Simulation summary

When LuCrB4 [Cmmm, #65] (treated as non-magnetic) is calculated with r2SCAN, the volumetric mass density is 8.04 g/cm^3, the energy of cohesion is 6.12 eV atom⁻¹ and the DOS at the Fermi level is 0.059 per eV per atom. When PClF2 [P21/m] is calculated with r2SCAN, the volumetric mass density is 1.97 g/cm^3, the signed distance to the hull of all other phases (positive above) is 37 meV per atom and the energy of cohesion is 3.52 eV atom⁻¹. When SrGaGe [P-6m2] is calculated with r2SCAN, the volumetric mass density is 5.10 g/cm^3, the energy of cohesion is 3.47 eV atom⁻¹ and the DOS at the Fermi level is 0.291 per eV per atom. We ran r2SCAN on Sn3O4 [P21/c, #14] and found that its volumetric mass density is 5.94 g/cm^3, its signed distance to the hull of all other phases (positive above) is 15 meV per atom and its energy of cohesion is 4.61 eV atom⁻¹.